antiferrodistortive SrTiO3, vacancy on the Ti sublattice (VTi), charge -3, spin 1/2, about C1 symmetry, nucleus: Ti with 6 O at 1.86 to 2.06 Å, 1.94 Å from the atom with the most spin / PBEsol on HSE06 geometries (remark: this charge is never the stable one; some of the distortion may be the host's own) / isotropic hyperfine parameter a for ⁴⁷Ti 3.39 MHz / axial component of the ⁴⁷Ti hyperfine tensor, (A∥ − a_iso)/2 -0.64 MHz / nuclear quadrupole coupling constant CQ of ⁴⁷Ti 27.1 MHz / Voronoi spin population of the atom -0.025 electrons
anatase TiO2 [I41/amd], N on O's site, charge +2, spin 1/2, about Cs symmetry, nucleus: Ti with 5 O at 1.84 to 2.09 Å and 1 N at 1.97 Å, 1.97 Å from the atom with the most spin / DD-PBE0 on HSE06 geometries (remark: this charge is never the stable one) / isotropic hyperfine parameter a for ⁴⁷Ti 3.81 MHz / axial component of the ⁴⁷Ti hyperfine tensor, (A∥ − a_iso)/2 0.21 MHz / nuclear quadrupole coupling constant CQ of ⁴⁷Ti 32.0 MHz / Voronoi spin population of the atom -0.020 electrons
4H-SiC [P63mc], vacancy-Ti pair (VC–TiSi), 4H polytype, charge -1, spin 1/2, on the hexagonal site of C and the quasi-cubic site of Si, about Cs symmetry, nucleus: Ti with 3 C at 2.07 to 2.19 Å and 1 Si at 2.63 Å, part of the defect and with the most spin / PBEsol on HSE06 geometries (remark: transition-metal guests' couplings missed their lab check; much of the isotropic part may be the PAW potential's error; the orbital term is left out, and may be large) / isotropic hyperfine parameter a for ⁴⁷Ti 0.30 MHz
β-Si3N4, Ti on the Si site (TiSi), charge -1, spin 1/2, about Cs symmetry, nucleus: Ti with 4 N at 1.93 to 1.99 Å, part of the defect and with the most spin / r2SCAN on HSE06 geometries (remark: transition-metal guests' couplings missed their lab check; much of the isotropic part may be the PAW potential's error; the orbital term is left out, and may be large; in a test radical the isotropic part was over 25% off the all-electron value) / isotropic hyperfine parameter a for ⁴⁷Ti 19.3 MHz